DFT results

At the r2SCAN+rVV10 level, the reaction O-H* + In(acac)3 → O-In(acac)2* + Hacac (first ligand exchange) on hydroxylated α-phase Al2O3(0001) at 15.3 bridging OH per nm² (slab area 1.37 nm² per cell) (remark: crowded by its periodic images) shows a TS bond length of the new H-O bond of 1.03 angstrom, a TS bond length of the new In-O bond of 2.17 angstrom, a saddle-point distance R(O···H) of the bond broken in the reaction of 1.59 angstrom, a transition-state In-O bond length, shorter of the two bonds broken of 2.81 angstrom and a transition-state In-O bond length, longer of the two bonds broken of 4.94 angstrom.